First-principles data

Sb₄AlGaN₃P₃ (P3m1, #156) by DFT (LDA) => DOS within ~0.4 eV of EF 0.249 states/eV per atom
Al4S3Se3 (P2/m) by PBEsol+D3(BJ) (remark: doubtful) => electron effective mass m* 0.29 mₑ
Li₄NH (I4₁/a, #88), +2% equibiaxial strain in (100), other strain components zero by DFT-PBEsol => elastic strain energy 2.909 meV atom⁻¹, ⟨σ∥⟩ (tension positive) 2.365 GPa
ZrTe₂ (Fd3̄m, #227) by DFT-PBEsol => crystallographic density Dx 6.438 g/cm^3, mean NN distance 2.885 angstrom, lattice constant a 11.27 angstrom, average distance from the Zr site to its 6 nearest neighbors 2.885 angstrom [experiment: ZrTe2 (P-3m1): density 6.38 g/cm³]
ScIn₂GaO₆ (R3, #146), -3.6% equibiaxial strain in (0001) by r²SCAN+D3(BJ) => calculated Eg (direct) 3.441 eV
PbZrO₃ (Pm3̄m, #221) by DFT (LDA) => calculated Eg (direct) 2.373 eV
Ag5CuSn2 (Pmm2), +1.5% biaxial strain in the (001) plane by DFT-PBEsol => DOS within ~0.2 eV of EF 0.257 states/eV per atom, ⟨σ∥⟩ (tension positive) 1.966 GPa
Cd₃PbSe₄ (Pm3̄m, #221) by DFT-PBEsol => DOS within ~0.2 eV of EF 0.160 states/eV per atom
VZr₂TaSi₄ (Pmm2, #25) by PET-OMat-S (machine-learned potential) => frequency of the lowest Γ-point optical mode (negative values denote imaginary frequencies) -48.95 cm-1
Fe₃Au (Pm3̄m, #221) by DFT (r2SCAN) => frequency of the lowest Γ-point optical mode (negative values denote imaginary frequencies) 110.5 cm-1
TiHf₂NbSi₄ (Pmmm, #47) by DFT-PBEsol => V/N 16 Å^3/atom
ZrRuN2 (R-3m), -2% biaxial strain in the (0001) plane by DFT (LDA) (remark: doubtful: the gap is so narrow that the bands may be crossed or inverted) => calculated VBM–CBM gap 0.1 eV
AlBN₂ (R3m, #160), +2% equibiaxial strain in (0001) by DFT-PBE (remark: without LO-TO splitting) => highest Γ-point phonon frequency 1003 cm-1
ordered In₀.₅Ga₀.₅N (P3m1, #156), -2% uniaxial strain parallel to [112̄0] by DFT-PBEsol => elastic strain energy 3.419 meV atom⁻¹, uniaxial tensile stress (negative in compression) -4.032 GPa
GeSb₂SeTe₃, ultrathin sheet, uniaxially strained by +2% along a shortest lattice vector by DFT-PBEsol (remark: doubtful) => ionization energy 5.8 eV
AgAuS (Cmcm, #63), -0.75% equibiaxial strain in (001) by DFT-PBEsol => electron effective mass m* 0.11 mₑ
MoTi₃Si₄ (Pmmm, #47) by DFT-PBEsol => enthalpy of formation -0.5 eV per atom
matlockite (PbFCl) (P4/nmm, #129) by DFT-PBE => electron effective mass m* 0.43 mₑ
Hf₂AgCd (P4mm, #99) by PW91 => V/N 21 Å^3/atom
HfC (P6₃mc, #186) by HSE06@PBE => calculated VBM–CBM gap 1.5 eV
Ga₂SiTe (P3m1, #156), -1% equibiaxial strain in (0001) by r²SCAN+rVV10 => elastic strain energy 2.497 meV atom⁻¹, ⟨σ∥⟩ (tension positive) -1.570 GPa
In2GeSnO7 (Cm) by RPBE => calculated Eg (direct) 2.005 eV
beta-LiAl (Fd3̄m, #227) by revPBE => V/N 16 Å^3/atom
tetragonal PbTiO₃, at 16 GPa by DFT (r2SCAN) => relative change in volume ΔV/V0 -12.43 %
Al₃Zn (Pm3̄m, #221) by SevenNet-l3i5 (machine-learned potential) (remark: without LO-TO splitting) => highest Γ-point phonon frequency 253 cm-1
ordered In₀.₅Al₁.₅O₃ (R3, #146) by DFT-PBE (remark: doubtful: it includes the strain energy of another functional's geometry) => enthalpy of formation -2.5 eV per atom
wurtzite BN by DFT-PBE => static relative permittivity 7 [experiment: BN (phase not stated): static permittivity 7.1]
In3AlGa2P6 (P31m) by DFT (r2SCAN) => enthalpy of formation -0.4 eV per atom
MoTi (Pm-3m) by DFT-PBEsol => V/N 15 Å^3/atom
RuTiO4 (Cmmm), on the lattice of ZrTiO4 by optB88-vdW => net magnetic moment μ 0.0 μB/atom
PbAl2HfO6 (Imm2), -2% biaxial strain in the (010) plane by MACE-MPA-0 (machine-learned potential) => V/N 11 Å^3/atom
cubic CdSe (F4̄3m, #216) by DFT-PBEsol => calculated Eg (direct) 0.445 eV [experiment: band gap 1.7 eV (sphalerite, 300 K, direct)]